Calculated properties

Formula, Theory, Remark, ΔrH(298 K) [kJ/mol]
the gas-phase reaction ZrCp(NMe2)3 + NH3 → ZrCp(NH2)(NMe2)2 + HNMe2, ωB97M(2)//PBE0-D3(BJ), not checked against measurements, 3.2